{"compound": "wurtzite gallium mononitride", "system": "W incorporated on the Ga sublattice (W_Ga), charge +2, spin 1/2, about Cs symmetry, nucleus: Ga with 4 N at 1.92 to 2.03 Å, 3.27 Å from the atom with the most spin, mean of 2 alike", "method": "HSE", "remark": "the isotropic part lacks core polarization", "principal ⁶⁹Ga hyperfine value (smallest in size) [MHz]": 36.5, "principal ⁶⁹Ga hyperfine value (middle in size) [MHz]": 37.2, "principal ⁶⁹Ga hyperfine value (largest in size) [MHz]": 43.7}